formula & space group & theory & calculated E$_g$ [eV] & lab value \\
\hline
Ga5Cr3O12 & P21/m & r2SCAN+U & 2.66 & - \\
Ca3Al2Ge3O12 & Ia-3d & hybrid DFT (HSE06) & 5.63 & optical gap = 6.0 eV (garnet, approximate, absorption edge near 210 nm, diffuse reflectance) \\
ClF$_5$Sn$_2$ & P1 & optB86b-vdW & 3.21 & - \\
MgSe$_2$ & Pnnm & G0W0 with spin-orbit coupling & 2.60 & - \\